DFT results

a-In-Zn-O (cation ratio In:Zn = 5:1), In atom (with a share of the trapped electrons; neighbours O at 2.13, 2.23 and 2.39 Å; nearest metal In at 2.99 Å; 3.69 Å from the defect) at interstitial H (charge -1; as a hydroxyl; nearest metals Zn at 2.1 Å, In at 2.5 Å, In at 2.5 Å, In at 2.6 Å and In at 3.2 Å); r2SCAN (remark: such values missed their lab check, which had only other elements; a learned potential made the glass; it may ionize in a larger cell; metals trap two of the electrons, and in HSE06 such forms are almost never as stable as charge +1); C_Q (e²qQ/h) of ¹¹⁵In 301 MHz; quadrupolar asymmetry 0.67
amorphous InGaZnO<sub>4</sub> with a low mass density of 5.53 g cm⁻³, In atom (bonded to 5 O at 2.08 to 2.17 Å), melt-quench model no. 1, without defects; LAK on r²SCAN geometries (remark: such values missed their lab check, which had only other elements; a learned potential made the glass); C_Q (e²qQ/h) of ¹¹⁵In -180 MHz
amorphous oxide with a metal composition of In:Ga:Zn = 5:1:6, In atom (bonded to 7 O; 3.95 Å from the defect) at an O vacancy holding one H (charge -1; as H on metal; the missing O was bonded to 3 In; nearest metals In at 1.9 Å, In at 2.2 Å, In at 2.4 Å, In at 2.5 Å and Ga at 3.6 Å); HSE06 on r²SCAN geometries (remark: such values missed their lab check, which had only other elements; a learned potential made the glass; it may ionize in a larger cell; metals trap two of the electrons, and in HSE06 such forms are almost never as stable as charge +1; includes a lasting rearrangement of the glass); C_Q (e²qQ/h) of ¹¹⁵In -183 MHz
a-In-Ga-O (cation ratio In:Ga = 1:1), In atom (bonded to 6 O at 2.13 to 2.32 Å), melt-quench model no. 4, without defects; r2SCAN (remark: such values missed their lab check, which had only other elements; a learned potential made the glass); C_Q (e²qQ/h) of ¹¹⁵In -203 MHz; quadrupolar asymmetry 0.68
amorphous oxide with a metal composition of In:Ga:Zn = 2:1:3, In atom (bonded to 5 O at 2.05 to 2.22 Å), melt-quench model no. 2, without defects; r²SCAN with semicore states (remark: such values missed their lab check, which had only other elements; a learned potential made the glass); C_Q (e²qQ/h) of ¹¹⁵In -334 MHz
amorphous oxide with a metal composition of In:Ga:Zn = 4:1:1, In atom (bonded to 6 O; to 5 O without the defect; 2.72 Å from the defect) at interstitial H (charge +1; as a hydroxyl; nearest metals Zn at 2.3 Å, In at 2.6 Å, Ga at 2.7 Å, In at 2.7 Å and In at 2.9 Å); r2SCAN (remark: such values missed their lab check, which had only other elements; a learned potential made the glass; includes a lasting rearrangement of the glass); C_Q (e²qQ/h) of ¹¹⁵In 297 MHz; quadrupolar asymmetry 0.26
amorphous oxide with a metal composition of In:Ga:Zn = 10:1:1, In atom (bonded to 5 O and 1 H; to 5 O without the defect; 1.97 Å from the defect) at interstitial H (charge -1; as H on metal; nearest metals Zn at 1.8 Å, In at 2.0 Å, In at 2.1 Å, Zn at 3.2 Å and In at 3.3 Å); HSE06 on r²SCAN geometries (remark: such values missed their lab check, which had only other elements; a learned potential made the glass; usually not the lowest form at this charge); C_Q (e²qQ/h) of ¹¹⁵In 237 MHz
amorphous In-Ga-Zn oxide (In:Ga:Zn = 5:1:3), In atom (bonded to 5 O; 2.87 Å from the defect) at an O vacancy (charge +2; the missing O was bonded to 3 In and 1 Zn; nearest metals Zn at 2.1 Å, In at 2.5 Å, In at 2.8 Å, In at 2.9 Å and Zn at 3.2 Å); HSE06 on r²SCAN geometries (remark: such values missed their lab check, which had only other elements; a learned potential made the glass; includes a lasting rearrangement of the glass); C_Q (e²qQ/h) of ¹¹⁵In -120 MHz
a-In-Ga-O (cation ratio In:Ga = 3:1), In atom (bonded to 6 O; 3.01 Å from the defect) at interstitial H (charge -1; as a hydroxyl; nearest metals Ga at 2.4 Å, Ga at 2.5 Å, In at 2.7 Å, Ga at 2.8 Å and In at 3.0 Å); r2SCAN (remark: such values missed their lab check, which had only other elements; a learned potential made the glass; it may ionize in a larger cell; metals trap two of the electrons, and in HSE06 such forms are almost never as stable as charge +1; includes a lasting rearrangement of the glass); C_Q (e²qQ/h) of ¹¹⁵In 215 MHz; quadrupolar asymmetry 0.66
amorphous oxide with a metal composition of In:Ga:Zn = 1:3:2, In atom (bonded to 5 O; to 6 O without the defect; 3.96 Å from the defect) at an O vacancy (charge +2; the missing O was bonded to 1 In and 3 Ga; nearest metals Ga at 2.2 Å, In at 2.3 Å, Ga at 2.5 Å, Ga at 2.6 Å and Ga at 3.0 Å); HSE06 on r²SCAN geometries (remark: such values missed their lab check, which had only other elements; a learned potential made the glass); C_Q (e²qQ/h) of ¹¹⁵In 160 MHz
a-In-Zn-O (cation ratio In:Zn = 1:2), In atom (with a share of the trapped electrons; neighbours O at 2.16, 2.16, 2.16 and 2.25 Å; nearest metal Zn at 2.87 Å; 1.77 Å from the defect) at an O vacancy (charge 0; the missing O was bonded to 2 In and 2 Zn; nearest metals Zn at 1.7 Å, In at 1.8 Å, In at 2.1 Å, Zn at 2.9 Å and Zn at 3.5 Å); r2SCAN (remark: such values missed their lab check, which had only other elements; a learned potential made the glass; it may ionize in a larger cell); C_Q (e²qQ/h) of ¹¹⁵In 158 MHz; quadrupolar asymmetry 0.34
amorphous oxide with a metal composition of In:Ga:Zn = 2:1:1, In atom (bonded to 5 O at 2.03 to 2.47 Å), melt-quench model no. 1, without defects; r2SCAN (remark: such values missed their lab check, which had only other elements; a learned potential made the glass); C_Q (e²qQ/h) of ¹¹⁵In -314 MHz; quadrupolar asymmetry 0.41
amorphous oxide with a metal composition of In:Ga:Zn = 2:1:2, In atom (bonded to 6 O at 2.09 to 2.61 Å), melt-quench model no. 3, without defects; LAK on r²SCAN geometries (remark: such values missed their lab check, which had only other elements; a learned potential made the glass); C_Q (e²qQ/h) of ¹¹⁵In -244 MHz
amorphous oxide with a metal composition of In:Ga:Zn = 3:2:1, In atom (bonded to 5 O; 2.93 Å from the defect) at interstitial H (charge -1; as a hydroxyl; nearest metals In at 2.6 Å, In at 2.7 Å, In at 2.9 Å, In at 2.9 Å and Ga at 3.2 Å); LAK on r²SCAN geometries (remark: such values missed their lab check, which had only other elements; a learned potential made the glass; it may ionize in a larger cell; metals trap two of the electrons, and in HSE06 such forms are almost never as stable as charge +1; the sign means little, as η is near 1); C_Q (e²qQ/h) of ¹¹⁵In -190 MHz
amorphous oxide with a metal composition of In:Ga:Zn = 4:2:3, In atom (bonded to 6 O at 2.16 to 2.24 Å), melt-quench model no. 3, without defects; r2SCAN (remark: such values missed their lab check, which had only other elements; a learned potential made the glass); C_Q (e²qQ/h) of ¹¹⁵In -111 MHz; quadrupolar asymmetry 0.22
In<sub>2</sub>O<sub>3</sub> with an amorphous structure, In atom (bonded to 6 O at 2.07 to 2.30 Å), melt-quench model no. 3, without defects; HSE06 on r²SCAN geometries (remark: such values missed their lab check, which had only other elements; a learned potential made the glass); C_Q (e²qQ/h) of ¹¹⁵In -137 MHz
amorphous oxide with a metal composition of In:Ga:Zn = 2:3:1, In atom (bonded to 5 O at 2.04 to 2.20 Å), melt-quench model no. 1, without defects; LAK on r²SCAN geometries (remark: such values missed their lab check, which had only other elements; a learned potential made the glass); C_Q (e²qQ/h) of ¹¹⁵In 257 MHz
a-In-Ga-O (cation ratio In:Ga = 2:1), In atom (bonded to 5 O; 3.37 Å from the defect) at interstitial H (charge -1; as H on metal; nearest metals Ga at 1.5 Å, Ga at 2.6 Å, Ga at 2.9 Å, In at 2.9 Å and In at 3.3 Å); r2SCAN (remark: such values missed their lab check, which had only other elements; a learned potential made the glass; usually not the lowest form at this charge; includes a lasting rearrangement of the glass; the sign means little, as η is near 1); C_Q (e²qQ/h) of ¹¹⁵In -138 MHz; quadrupolar asymmetry 0.93
a-In-Zn-O (cation ratio In:Zn = 1:1), In atom (bonded to 5 O at 2.08 to 2.27 Å), melt-quench model no. 3, without defects; LAK on r²SCAN geometries (remark: such values missed their lab check, which had only other elements; a learned potential made the glass); C_Q (e²qQ/h) of ¹¹⁵In -129 MHz
amorphous In-Ga-Zn oxide (In:Ga:Zn = 2:2:1), In atom (bonded to 6 O at 2.06 to 2.36 Å), defect-free, quenched sample 7; r2SCAN (remark: such values missed their lab check, which had only other elements; a learned potential made the glass; the sign means little, as η is near 1); C_Q (e²qQ/h) of ¹¹⁵In -282 MHz; quadrupolar asymmetry 0.91
a-In-Ga-O (cation ratio In:Ga = 1:5), In atom (bonded to 5 O at 2.09 to 2.16 Å), melt-quench model no. 2, without defects; HSE06 on r²SCAN geometries (remark: such values missed their lab check, which had only other elements; a learned potential made the glass); C_Q (e²qQ/h) of ¹¹⁵In 151 MHz
amorphous In-Zn oxide (In:Zn = 2:1), In atom (bonded to 5 O at 2.08 to 2.26 Å), defect-free, quenched sample 2; HSE06 on r²SCAN geometries (remark: such values missed their lab check, which had only other elements; a learned potential made the glass); C_Q (e²qQ/h) of ¹¹⁵In 136 MHz
amorphous oxide with a metal composition of In:Ga:Zn = 3:1:1, In atom (bonded to 6 O at 2.09 to 2.54 Å), melt-quench model no. 3, without defects; r2SCAN (remark: such values missed their lab check, which had only other elements; a learned potential made the glass); C_Q (e²qQ/h) of ¹¹⁵In -226 MHz; quadrupolar asymmetry 0.40